## WFe2Ni (space group I-4m2), (100) surface, 5.4 Å film
r²SCAN+rVV10 results
net magnetic moment μ: 1.2 Bohr magnetons per atom

## ordered GeGaBiSe0.5S0.5 (space group #6)
r²SCAN+D3(BJ) results
cell volume per atom: 27 Å³/atom

## ZrMo4 (space group #87), (100) surface, 14.3 Å thick
DFT-r2SCAN results
density of states N(E) averaged over approximately E_F ± 0.2 eV: 0.759 states/eV per atom

## ZrIrGa5 (space group P4/mmm), neutral Ir vacancy, 28-atom cell
optB88-vdW results
density of states N(E) averaged over approximately E_F ± 0.4 eV: 0.370 states/eV per atom

## CoNi3Cu4 (space group Fmm2)
DFT-r2SCAN results
average distance d_avg from Co to the 12 nearest atoms: 2.501 Å

## SrY3In4 (space group P4/mmm)
rev-vdW-DF2 results
density of states N(E) averaged over approximately E_F ± 0.4 eV: 0.623 states/eV per atom

## Mg6La2Ge3, film with its surfaces parallel to the (10-10) planes, ~7 Å thick, indexed on the ordered crystal's axes, outermost Ge replaced by Si
optB86b-vdW results
work function φ: 3.9 eV

## Co2Pt (space group #141), (001) surface, 5.5 Å thick
DFT-PBEsol results
mean nearest-neighbour (NN) spacing: 2.484 Å
distance between the top and bottom atomic planes of the slab: 3.554 Å
minimum distance between any two atoms: 2.454 Å

## SrAu3Sn3 (space group #59), (010) surface, 11.2 Å thick
r²SCAN+SOC results
theoretical bandgap: 0.0 eV

## HfAu5 (space group #12), (110) surface, 14.4 Å thick
DFT-HSE06 results
work function φ: 4.9 eV

## BaRu2BP (space group #107)
TM results
density of states N(E) averaged over approximately E_F ± 0.4 eV: 0.333 states/eV per atom

## Hf3C2 (space group #12)
rev-vdW-DF2 results
density of states N(E) averaged over approximately E_F ± 0.4 eV: 0.473 states/eV per atom

## PtCu2Al (space group #216), (110) surface, 8.4 Å thick
WC results
remark: doubtful
density of states N(E) averaged over approximately E_F ± 0.2 eV: 0.294 states/eV per atom

## SrMgZn2F8 (space group #65), aluminum replacing zinc, 1-in-8 replacement
DFT-PBEsol results
theoretical max. energy gap near E_F: 4.304 eV
theoretical energy gap between occupied and unoccupied states: 0.000 eV

## Au2GaSn2 (space group #36), (110) surface, 8.1 Å thick
vdW-DF-cx results
remark: doubtful: it includes the strain energy of another functional's geometry
surface energy: 0.7 J/m²

## ordered Ag2Mo0.5W0.5O4 (space group #216)
MS2 results
theoretical bandgap: 1.9 eV

## Mn4Co3Ni (space group #139), (100) surface, 10.0 Å thick
DFT-r2SCAN results
theoretical bandgap: 0.0 eV

## FeCoNi3 (space group #63), (110) surface, 13.8 Å thick
DFT (LDA) results
remark: doubtful: it includes the strain energy of another functional's geometry
surface energy: 3.5 J/m²

## Mn2CoO6 (space group #162)
HSE06+D3(BJ) results
remark: doubtful
theoretical bandgap: 2.6 eV

## CuBiSF2 (space group #63), (110) surface, 3.7 Å thick
AM05 results
ionization potential: 5.6 eV

## ZnV2O6 (space group #38), neutral oxygen monovacancy (2-fold site), 36-site supercell
DFT-r2SCAN results
maximum atomic displacement in the host lattice: 0.500 Å

## Ca5Zn4Ga (space group #123)
DFT-PBEsol results
C33: 61.16 GPa
C44: 34.92 GPa
VRH Poisson's ratio: 0.224
longitudinal sound speed in the polycrystalline material: 4.394 km s⁻¹
polycrystalline transverse sound velocity: 2.621 km s⁻¹
Debye temperature (elastic): 301.2 K

## CoCrP2 (space group P21/m), (001) surface, 17.3 Å film
HSE03 results
remark: doubtful: the cells may be in different spin or electronic states, so their differences needn't come from the stated change
work function φ: 5.5 eV

## monoclinic Cu2SiS3 (space group Cc), Ag substituting for Si, 1 in 6
DFT-HSE06 results
remark: doubtful: it includes the strain energy of another functional's geometry
substitution energy: 3.6 eV